Zr3In3Al2 (P-62m, no. 189) by PBEsol -> bulk modulus B 98 GPa
Zr3AgAu5Al3 (Imm2, no. 44) by r2SCAN+rVV10 -> formation energy per atom -0.5 eV/atom
MgZn2Ge3 (Cmmm, no. 65) by HSE06 -> density of states within about 0.2 eV of the Fermi energy 0.301 states/eV per atom
CsRb2MgBr5 (Immm), -0.75% biaxial strain in the (100) plane by PBEsol -> lowest zone-center optical phonon frequency (negative if imaginary) 35.65 cm^-1, mean clamped-ion dielectric constant 2.909, zero-frequency electronic refractive index (directional average) 1.706